Calculated properties

- CsRbV2N4 (space group No. 216), (001) in-plane biaxial strain of -3.6%: BLYP strain energy per atom 17.66 meV per atom, mean in-plane stress σ_∥ (positive = tensile) -4.168 GPa
- Ruddlesden–Popper Li2SrNb2O7 (space group No. 139), (001) plane strained biaxially by +1%, remaining dimensions unchanged: DFT-PBEsol strain energy per atom 2.813 meV per atom, mean in-plane stress σ_∥ (positive = tensile) 4.079 GPa
- Ag12NiIn3 (space group P4/mmm), +2.4% uniaxial strain along [001], other dimensions held: MACE-MPA-0 (machine-learned potential) strain energy per atom 2.756 meV per atom, uniaxial tensile stress (negative in compression) 1.955 GPa
- Ti2CuAl3 (space group No. 194), +3.6% [11-20]/[0001] shear strain: DFT (r2SCAN) (remark: doubtful) strain energy per atom 5.406 meV per atom, shear stress component 3.175 GPa
- GdCdAsO (space group No. 129), (001) in-plane biaxial strain of -2.4%: PET-OMat-S (machine-learned potential) strain energy per atom 10.77 meV per atom, mean in-plane stress σ_∥ (positive = tensile) -3.813 GPa
- TiSe5 (space group No. 63), (010) in-plane biaxial strain of +2.4%: r²SCAN+D3(BJ) strain energy per atom 10.84 meV per atom, mean in-plane stress σ_∥ (positive = tensile) 2.978 GPa
- Al5P4Sb (space group R3m), +1.5% uniaxial strain along [0001]: GFN1-xTB (tight binding) strain energy per atom 1.839 meV per atom, uniaxial tensile stress (negative in compression) 1.752 GPa
- MoAs2 (space group No. 36), (001) plane strained biaxially by +2%, remaining dimensions unchanged: PET-OMat-S (machine-learned potential) strain energy per atom 13.38 meV per atom, mean in-plane stress σ_∥ (positive = tensile) 5.885 GPa